Calculated properties

| Compound | Symmetry | Case | Method | Remark | Result |
|---|---|---|---|---|---|
| H-terminated Si(001)-(2×1) except at the reaction site | - | reaction NH3(g) → NH2* + H* (dissociative adsorption) at neighbouring atoms of two dimers in one row (bare Si and bare Si), slab model with a 2.36 nm² lateral cell | HSE06-D3(BJ)//r²SCAN+rVV10 | r2SCAN+rVV10 missed its lab check on barriers | activation barrier (from the adsorbed state) 0.50 eV; transition-state energy (relative to the separated reactants) -0.89 eV; reverse barrier 1.57 eV |
| indium gallium oxide (amorphous, 1 In per 5 Ga) | - | O atom (bonded to 3 Ga; 2.65 Å from the defect) at an O vacancy holding two H (charge 0; as two H on metals; the missing O was bonded to 3 Ga; nearest metals Ga at 2.0 Å, Ga at 2.0 Å, Ga at 2.5 Å, Ga at 3.2 Å and Ga at 3.6 Å) | r2SCAN meta-GGA | such values missed their lab check; a learned potential made the glass | quadrupole coupling C_Q of ¹⁷O 5.60 MHz; field-gradient asymmetry η 0.82 |
| fluorine interstitial in melt-quenched amorphous InGaZnO$_{4}$ (3 K/ps) | - | electron chemical potential at the CBM, ½F$_{2}$ as the reservoir | HSE06 hybrid DFT | a learned potential made the glass; not checked against measurements | standard deviation over sites of the formation energy (charge -1) 0.21 eV |
| Co_3 on O-terminated TiN(111), O filling every site of the next N layer | - | no chemical reaction with the support | RPBE | the same calculation in r2SCAN+rVV10 missed its lab check; rests on an intact structure that is metastable against reacting with the surface; an idealized termination | energy of the heaped or upright form less the flat-lying form 0.06 eV |
| indium zinc oxide (amorphous, 5 In per 1 Zn) | - | 11 O atoms (those within 4 Å of the defect) at an O vacancy holding one H (charge +1; as H on metal; the missing O was bonded to 1 In and 2 Zn; nearest metals In at 1.8 Å, Zn at 2.1 Å, Zn at 2.7 Å, In at 3.6 Å and In at 3.6 Å) | r2SCAN meta-GGA | not checked against measurements; a learned potential made the glass; without the cell's charged background, about 0.2 eV higher per unit of positive charge | mean initial-state O 1s binding-energy shift (relative to the same atoms without the defect) 0.16 eV |
| polar orthorhombic (Pca21) HfO2 with Si on 6.25% of the cation sites | - | (111) film at +1% biaxial strain, one quasi-random Hf30Si2O64 cell, single domain, axis 1 the long one and 3 along the polarization as counted from fluorite | r2SCAN meta-GGA | not checked against measurements | elastic constant C11 181 GPa; elastic constant C22 359 GPa; elastic constant C33 345 GPa; elastic constant C23 113 GPa; elastic constant C13 18 GPa; elastic constant C12 73 GPa |
| P at the Mo/TiN coincidence phase boundary, (110) plane of Mo against the Ti-terminated (111) plane of TiN | - | solute coverage 1 atom per 0.98 nm², 14:13 coincidence cell, 0.8° rotation, TiN strained 0.2% and -2.7% | r2SCAN meta-GGA | this method missed its lab check; an idealized interface, with no sites tried inside the TiN | Rice-Wang change in the work of separation per solute atom (negative if embrittling) (solute on the Mo fracture surface) -1.61 eV; change in the work of separation per area (solute on the Mo fracture surface) -0.26 J/m² |
| atomic I adsorbate/Ru(0001) system | - | - | r²SCAN+rVV10//rev-vdW-DF2 | the same calculation in rev-vdW-DF2 missed its lab check | adsorption energy (negative if bound) -3.90 eV; formation energy (against HI(g) and H2(g)) -2.81 eV |
| Ta segregant at the N-terminated Cu(111)/TiN(111) coincidence interface | - | solute coverage 1 atom per 0.66 nm², 4:3 coincidence cell, 30° rotation, TiN strained -2.4% and -2.4% | r2SCAN meta-GGA | this method missed its lab check; an idealized interface, with no sites tried inside the TiN; the two sides sheared, so it depends on the coverage | Rice-Wang change in the work of separation per solute atom (negative if embrittling) (solute on the Cu fracture surface) 2.48 eV; change in the work of separation per area (solute on the Cu fracture surface) 0.60 J/m² |
| an O vacancy near the interface of amorphous SiO2 on amorphous InGaZnO4 | - | 2.2 Å into the amorphous InGaZnO4 from interface 1, at a site bonded to 1 Ga + 1 In + 1 Zn | HISS | one site in one model; the glass itself may hold the carrier; a lower structure may be missing; the same calculation in HSE06 missed its lab check | transition level above valence band of amorphous InGaZnO4 (+2/0) 3.15 eV |
| marcasite-type RuP2 | Pnnm | - | optB88-vdW//rev-vdW-DF2 | not checked against measurements | formation energy (from solid Ru and black phosphorus) -0.6 eV per atom |
| bare m-HfO$_{2}$(-111) surface | - | surface Hf atom (bonded to 6 O, and to N of the adsorbate; 0.9 Å below the adsorbate-free surface's top heavy atom; one of 3 alike) beside the adsorbed product of the step Hf(NMe2)4 → Hf(NMe2)3* + NMe2*, at a coverage of 0.76/nm² | HSE06 ΔSCF on r²SCAN+rVV10 geometries | its lab check passed, but had no case like this; the product may have lower forms; less sure for a transition metal in a compound | core-level Hf 4f7/2 binding-energy shift (relative to the substrate's own line) -0.02 eV |